Calculated properties

Task: estimate the CCSD(T)//ωB97X-D3(BJ) result for the gas-phase conversion of AlH(CH₃)₂ to AlH(NH₂NH)(CH₃) via protonolysis by N₂H₄ with release of CH₄.
Answer: ΔH_rxn at 298 K -107.9 kJ mol⁻¹

Task: estimate the rev-vdW-DF2 result for Al(N(CH3)2)2Cp adsorbed on Al-terminated Al3Ti(110).
Answer: ΔE_ZPE,ads 0.07 eV, q_Bader(ads) -1.18 e, work function shift on adsorption at 1 adsorbate per 1.87 nm² -0.66 eV and largest harmonic frequency of the adsorbed species 3160 cm^-1

Task: estimate the PBE0-D3(BJ)//ωB97X-D3(BJ) result for the gas-phase dissociative ionization e⁻ + InMe(NH3) → In(NH3) + CH3⁺ + 2 e⁻ (remark: not checked against measurements).
Answer: E_th (thermochemical, 0 K) 12.17 eV

Task: estimate the ωB97M-V//ωB97X-D3(BJ) result for the gas-phase electron-impact dissociative ionization MoF₄(OH) + e⁻ → OH⁺ + MoF₄ + 2e⁻ (remark: not checked against measurements).
Answer: E_th (thermochemical, 0 K) 16.25 eV

Q: What does rev-vdW-DF2 give for the band of the C-H stretch of CH2 bonded to C and N (mixed with the symmetric C-H stretch of CH3 bonded to N; antisymmetric C-H stretch of CH2 bonded to C and N; the lower in wavenumber of 2 such; one mode per cell) at the reacting site after the step Ge-H* + Hf(NEtMe)4 → Ge-Hf(NEtMe)3* + HNEtMe on (2×1)-reconstructed Ge(100) surface with each dimer atom capped by a single H (1.3 nm² cell) (remark: not checked against measurements; the product may have lower forms)?
A: The IR intensity per cell with the field normal to the surface is 1.0 km/mol.

Task: estimate the ωB97M-V/SMD//B3LYP-D4 with 12 explicit outer waters and a learned potential's vibrations result for the aqueous conversion of [In(C4H4O6)(H2O)4]⁺ (octahedral, singlet, ligand bound by 1 alcohol O and 1 carboxyl O, protonated at alcohol O and carboxyl O) to [In(C4H4O6)(H2O)5]⁺ (capped trigonal prismatic, singlet, ligand bound by 1 alcohol OH and 1 carboxyl O, protonated at alcohol O and coordinated alcohol O) (balanced by liquid water; ligand, in any protonation state: L-tartrate) (remark: not checked against measurements; unsure by about 10 kJ/mol).
Answer: standard Gibbs energy change at 25 °C 18.0 kJ mol⁻¹

Q: What does HSE06 on r2SCAN geometries give for an added Li atom in organosilicate glass (SiCOH), methyl-to-silicon ratio 2:3 (Fermi level at mid-gap) (remark: not checked against measurements; the glass is a bond-switching model)?
A: The thermodynamically stable charge state is 1 e.

Task: estimate the r2SCAN+rVV10 result for the reaction O-[C6H11]* + MoCl5 → O-MoCl4* + [C6H11]Cl at a full inhibitor layer of 3-hexyne (bound by hexyne + H* → C6H11*; 2.7 per nm²) on amorphous TiO₂ with 4.1×10¹⁴ OH/cm² (1.46 nm² cell) (remark: an unconfirmed saddle; one patch of a glass that a learned potential made).
Answer: Bader charge of the reacting O atom at the transition state -1.02 e, Bader charge of the reacting C atom at the transition state 0.17 e, Bader charge of the reacting Mo atom at the transition state 2.08 e and Bader charge of the reacting Cl atom at the transition state -0.14 e